We ran r2SCAN on PbZnIn2O6 (R3) and found that its compression modulus is 160 GPa.
We ran r2SCAN on CaNi2Ge3 (I4/mmm) and found that its compression modulus is 102 GPa.